Calculated properties

We ran LDA on a (100)-oriented surface of gold in I4/mmm, #139 (15.2 Å film) and found that its γ_surf is 1.58 J m-2. When Au (Fm-3m) is measured, the mean surface energy is 1.4 J/m² (solid-vapor). When a (010)-oriented surface of TaNbAsP in Imm2, #44 (5.1 Å film) is calculated with LDA (remark: doubtful: it includes the strain energy of another functional's geometry), the γ_surf is 2.96 J m-2. When a (111)-oriented surface of iron in Im3̄m, #229 (12.7 Å film) is calculated with PBE (remark: doubtful: it includes the strain energy of another functional's geometry), the γ_surf is 2.96 J m-2. In the lab, Fe (Im-3m) shows a mean surface energy of 2.17 J/m². We ran LDA on a (100)-oriented surface of In₂SeS in Pmn2₁, #31 (4.1 Å film) (remark: doubtful: it includes the strain energy of another functional's geometry) and found that its γ_surf is 0.36 J m-2. When a (001)-oriented surface of Ti₄NbN₅ in Immm, #71 (22.8 Å film) is calculated with PET-OMat-S (machine-learned potential), the γ_surf is 2.49 J m-2. We ran PBE on the (100) surface of NbMo in Cmmm (11.3 Å film) and found that its γ_surf is 3.08 J m-2. When a (001)-oriented surface of W₂Re in Fmmm, #69 (19.9 Å film) is calculated with PBE (remark: doubtful: it includes the strain energy of another functional's geometry), the γ_surf is 3.31 J m-2. We ran PET-OMAD-S (machine-learned potential) on a (112̄0)-oriented surface of MgCd₂ZnS₄ in P3m1, #156 (10.0 Å film) and found that its γ_surf is 0.40 J m-2. When a (110)-oriented surface of BeZnO₂ in I4̄2d, #122 (7.5 Å film) is calculated with PBEsol, the γ_surf is 1.25 J m-2. When a (112̄0)-oriented surface of ScTlS₂ in P6₃/mmc, #194 (5.6 Å film) is calculated with PBEsol, the γ_surf is 0.70 J m-2. We ran PBEsol on a (110)-oriented surface of rock salt tin antimonide (4.3 Å film) and found that its γ_surf is 0.39 J m-2. When a (100)-oriented surface of insoluble anhydrite (calcium sulphate) (3.5 Å film) is calculated with PBEsol, the γ_surf is 0.36 J m-2.